Computed values

r2SCAN with a full core hole gives an O atom (neighbours Zn at 1.89 Å (which has 4 O), In at 2.02 Å (5 O), In at 2.09 Å (5 O)) in amorphous InGaZnO4 of low density (5.24 g/cm³) (defect-free, quenched sample 3, 1 eV broadening, energy scale calibrated to ZnO's measured peak) (remark: such values missed their lab check; a learned potential made the glass) an oxygen K-edge photoabsorption onset (defined by σ reaching 0.25 Mb) of 531.20 eV, an O K-edge XAS centroid (528–548 eV) of 538.46 eV, an oxygen K-edge absorption peak energy (1st of 4 peaks) of 533.0 eV, an absorption peak position E_peak at the O K edge (peak 2 of 4) of 537.5 eV, an O K-edge XAS peak energy E_peak (3rd of 4) of 542.3 eV and an O K-edge XAS peak position (4th of 4 peaks) of 547.0 eV.